{"compound": "ZnIrTaO6", "space_group": "P42nm", "method": "r2SCAN", "bulk modulus K [GPa]": 212}
{"compound": "Tl3AsS4", "space_group": "Pnma", "method": "r2SCAN+rVV10", "bulk modulus K [GPa]": 23}
{"compound": "SrZrV2O8", "space_group": "P-3m1", "method": "r2SCAN", "bulk modulus K [GPa]": 76}
{"compound": "Sc2WFe3", "space_group": "P63/mmc", "method": "r2SCAN", "bulk modulus K [GPa]": 123}
{"compound": "Sr3AlN3", "space_group": "P21/c", "method": "r2SCAN", "bulk modulus K [GPa]": 86}
{"compound": "Cu2AlSnSe4", "space_group": "I-42m", "method": "r2SCAN", "bulk modulus K [GPa]": 60}
{"compound": "Sn3SeS3", "space_group": "Cmcm", "method": "r2SCAN+rVV10", "bulk modulus K [GPa]": 45}
{"compound": "Ba2FeO4", "space_group": "I4/mmm", "method": "r2SCAN+U", "bulk modulus K [GPa]": 102}